Calculations on an additional Cl atom in a-Ru₇₀Ta₃₀ (mean over cells, without zero-point energy) with RPBE on rescaled r²SCAN geometries (remark: not checked against measurements; an unconverged hop may be higher; for H in metallic glasses such barriers are mostly above the measured ones; a learned potential made the glass) yield an E_a,perm (per atom, vs. Cl₂ gas) of 3.18 eV.
With PBEsol on rescaled r²SCAN geometries, we obtain for an additional F atom in a-Ru₃₇Ta₃₇N₂₆ (mean over cells, without zero-point energy) (remark: not checked against measurements; for H in metallic glasses such barriers are mostly above the measured ones; a learned potential made the glass) an E_a,perm (per atom, vs. F₂ gas) of -0.28 eV.